Formula	System	Theory	Remark	Effective correlation energy U [eV]
N on O's site in amorphous InGaZnO4	at an O site originally bonded to Ga at 1.82 Å, Zn at 2.01 Å, In at 2.11 Å	HSE06 (relaxed in HSE06)	a learned potential made the glass; not checked against measurements, and a related check on crystals missed; one site in one model	-0.58